Simulation summary

* 4H-SiC, carbon vacancy defect adjacent to substitutional phosphorus on the carbon site, 4H polytype, charge +2, spin 1/2, on the quasi-cubic site of C and the quasi-cubic site of C, about C1 symmetry, nucleus: C with 4 Si at 1.85 to 1.90 Å, 3.68 Å from the atom with the most spin, mean of 2 alike: DD-PBE0 on HSE06 geometries ¹³C isotropic hyperfine parameter a_iso 13.4 MHz, anisotropic ¹³C HFC A_aniso (A∥ = A_iso + 2A_aniso) 2.94 MHz, atomic spin population (Voronoi partitioning) 0.029 electrons
* C (Fd-3m), As on C's site next to a vacancy of C, charge +1, spin 1, about D3d symmetry, nucleus: C with 4 C at 1.51 to 1.56 Å, 1.51 Å from the atom with the most spin, mean of 12 alike: HSE06 ¹³C isotropic hyperfine parameter a_iso -2.83 MHz, anisotropic ¹³C HFC A_aniso (A∥ = A_iso + 2A_aniso) 0.99 MHz, atomic spin population (Voronoi partitioning) 0.010 electrons, integrated s spin density inside the atomic PAW sphere -0.001 electrons, spin-up minus spin-down p occupation in the atom's PAW sphere 0.006 electrons